Calculated properties

Q: What does MACE-MPA-0 (machine-learned potential) give for cubic perovskite PbGeO3?
A: The longitudinal speed of sound in a polycrystal is 5.635 km/s, the transverse speed of sound in a polycrystal is 3.102 km/s and the elastic Debye temperature is 449.8 K.

Task: estimate the GGA-PBEsol result for LaYCu4Si4 (space group Cmmm).
Answer: longitudinal speed of sound in a polycrystal 6.057 km/s, transverse speed of sound in a polycrystal 3.539 km/s and elastic Debye temperature 464.4 K

Q: What does GGA-PBEsol give for FeNi4 (space group I4/m)?
A: The longitudinal speed of sound in a polycrystal is 6.285 km/s, the transverse speed of sound in a polycrystal is 3.359 km/s and the elastic Debye temperature is 509.4 K.

Task: estimate the r²SCAN result for Li2AlGaSeTe3 (space group P1).
Answer: longitudinal speed of sound in a polycrystal 3.560 km/s, transverse speed of sound in a polycrystal 1.929 km/s and elastic Debye temperature 210.3 K

Q: What does MACE-MPA-0 (machine-learned potential) give for Al5GaPAs2Sb3 (space group Cm)?
A: The longitudinal speed of sound in a polycrystal is 5.014 km/s, the transverse speed of sound in a polycrystal is 2.709 km/s and the elastic Debye temperature is 304.5 K.

Q: What does MACE-MPA-0 (machine-learned potential) give for TiNiCuAl (space group Imm2)?
A: The longitudinal speed of sound in a polycrystal is 6.088 km/s, the transverse speed of sound in a polycrystal is 3.100 km/s and the elastic Debye temperature is 437.5 K.

Q: What does MACE-MPA-0 (machine-learned potential) give for Ga2Al3PSb2As2 (space group C2)?
A: The longitudinal speed of sound in a polycrystal is 4.968 km/s, the transverse speed of sound in a polycrystal is 2.701 km/s and the elastic Debye temperature is 306.1 K.

Task: estimate the MACE-MPA-0 (machine-learned potential) result for CrAsSe (space group P213).
Answer: longitudinal speed of sound in a polycrystal 4.429 km/s, transverse speed of sound in a polycrystal 2.615 km/s and elastic Debye temperature 320.9 K